hexagonal magnesium boronitride, substitutional molybdenum impurity at the magnesium site (Mo_Mg) (4-fold site), 1 in 24
functional: DFT-PBEsol
net spin moment of the cell: 2 μB

LiScNiSi (F-43m), neutral Li-on-Si antisite, 32-atom cell
functional: BLYP
net spin moment of the cell: 0.928 μB
largest spin moment on one atom: 0.104 μB

triclinic CaGe2O5, substitutional carbon impurity at the oxygen site (C_O) (site 4 of 5), 5% C
functional: vdW-DF2
net spin moment of the cell: 2 μB
largest spin moment on one atom: 1.542 μB

Rb2PtTe2 (C2/m), substitutional iron impurity at the platinum site (Fe_Pt), 1 in 7
functional: optB88-vdW
net spin moment of the cell: 2 μB
largest spin moment on one atom: 2.064 μB

KLa2TaO6 (C2/m), substitutional chlorine impurity at the oxygen site (Cl_O) (site 1 of 4), 1 in 24
functional: DFT (LDA)
net spin moment of the cell: 1 μB
largest spin moment on one atom: 0.086 μB

SbBO3, substitutional zinc impurity at the antimony site (Zn_Sb) in a sheet, 1 in 6
functional: DFT-r2SCAN
net spin moment of the cell: 1 μB
largest spin moment on one atom: 0.160 μB

monoclinic lanthanum monosilicate, substitutional titanium impurity at the lanthanum site (Ti_La) (8-fold site), 1 in 8
functional: r2SCAN+D3(BJ)-ATM
net spin moment of the cell: 1 μB
largest spin moment on one atom: 0.734 μB

ordered Ge1.5Si1.5N4 (R3), substitutional gallium impurity at the germanium site (Ga_Ge), 1 in 6
functional: N12
net spin moment of the cell: 1 μB
largest spin moment on one atom: 0.121 μB

MgZn2WN4 (I-42m), substitutional antimony impurity at the magnesium site (Sb_Mg), 1 in 5
functional: PBEsol+U
net spin moment of the cell: 0.999 μB
largest spin moment on one atom: 0.183 μB

NaNiAsO4 (P-1), neutral As vacancy, 42-atom cell
functional: DFT (LDA)
net spin moment of the cell: 13 μB
largest spin moment on one atom: 1.590 μB

dizinc titanate (Zn2TiO4) (Imma), neutral missing titanium atom (v_Ti), 28-atom cell
functional: vdW-DF-C09
net spin moment of the cell: 3.996 μB
largest spin moment on one atom: 0.612 μB

o-hafnium dioxide (Pca21), substitutional calcium impurity at the hafnium site (Ca_Hf), 1 in 8
functional: DFT-PBEsol
net spin moment of the cell: 2 μB
largest spin moment on one atom: 0.349 μB

Pb2SnSTe2 (P3m1), Br substituting for Te (next to 6 Pb), 1 in 8
functional: TASK
remark: doubtful
net spin moment of the cell: 0.000 μB
largest spin moment on one atom: 0.000 μB

InAlSe3 (Cc), Ge substituting for In, 1 in 6
functional: DFT (LDA)
remark: doubtful
net spin moment of the cell: 0.356 μB
largest spin moment on one atom: 0.061 μB

magnesium metavanadate (MgV2O6) (C2/m), substitutional tin impurity at the vanadium site (Sn_V), 1 in 12
functional: HISS
net spin moment of the cell: 1 μB
largest spin moment on one atom: 0.839 μB

BeY3CrS7 (P63), neutral copper in an interstitial position (Cu_i), 24-atom cell
functional: DFT-r2SCAN
remark: not the ground state
net spin moment of the cell: 7 μB
largest spin moment on one atom: 3.193 μB

Rb2Ag2HfS4 (C222), Sr substituting for Rb, 1 in 8
functional: r2SCAN+rVV10
remark: doubtful
net spin moment of the cell: 0.247 μB
largest spin moment on one atom: 0.026 μB

PdFeCl4 (I-4), neutral missing chlorine atom (v_Cl), 24-atom cell
functional: B3PW91
net spin moment of the cell: 17 μB
largest spin moment on one atom: 3.590 μB

ferroelectric lithium metaniobate, substitutional silicon impurity at the lithium site (Si_Li), 25% Si
functional: DFT-r2SCAN
net spin moment of the cell: 3 μB

Cu2FeSiSe4 (Fmm2), neutral missing selenium atom (v_Se) (site 1 of 2), 32-atom cell
functional: vdW-DF2
net spin moment of the cell: 0.000 μB
largest spin moment on one atom: 3.023 μB

Rb2Ag2GeS4 (C2/c), substitutional phosphorus impurity at the sulfur site (P_S) (site 2 of 2), 1 in 16
functional: DFT (LDA)
net spin moment of the cell: 1 μB
largest spin moment on one atom: 0.559 μB

α-PbO2-type SnO2 (Pbcn), Mn substituting for Sn, 25% Mn
functional: DFT (LDA)
net spin moment of the cell: 3 μB
largest spin moment on one atom: 2.847 μB

cubic CsCdCl3 (Pm-3m), neutral Cs vacancy, 40-atom cell
functional: DFT-r2SCAN
remark: doubtful
net spin moment of the cell: 0.996 μB

Cr2TiO4 (C2/c), neutral missing oxygen atom (v_O), 28-atom cell
functional: BEEF-vdW
net spin moment of the cell: 0.002 μB
largest spin moment on one atom: 3.508 μB